First-principles data

Lu2Te3 (space group R-3), Sc_Lu center (site 2 of 3), 1 in 12 by DFT (r2SCAN) -> substitutional energy 0.3 eV